| compound | symmetry | case | method | result |
|---|---|---|---|---|
| YAl$_{3}$N$_{4}$ | No. 8 | Ce replacing Y (Ce$_{\mathrm{Y}}$), an ordered alloy | DFT-r2SCAN | distance between Ce and its nearest neighbor N in the 0 charge state 2.17 angstrom; Ce off-site displacement, q = 0 0.03 angstrom |
| Al$_{7}$BN$_{8}$ | No. 8 | Ce replacing B (Ce$_{\mathrm{B}}$), an ordered alloy | DFT-HSE06 | distance between Ce and its nearest neighbor N in the +1 charge state 2.18 angstrom; Ce off-site displacement, q = +1 0.16 angstrom; distance between Ce and its nearest neighbor N in the 0 charge state 2.28 angstrom; Ce off-site displacement, q = 0 0.13 angstrom; distance between Ce and its nearest neighbor N in the -2 charge state 2.26 angstrom; Ce off-site displacement, q = -2 0.10 angstrom |